Computed values

formula, symmetry, method, energy by which the lowest direct gap exceeds the band gap with the DD-r2SCANH functional [eV]
orthorhombic TlCuZrS3, Cmcm, DD-r²SCANH with spin-orbit coupling, 0.02